| compound | symmetry | system | functional | energy of substitution [eV] |
|---|---|---|---|---|
| 6H-silicon carbide | P63mc | Li dopant on a Si site (Li_Si) (site 1 of 3), 1 in 24 | PET-OMat-S (machine-learned potential) | 4.95 |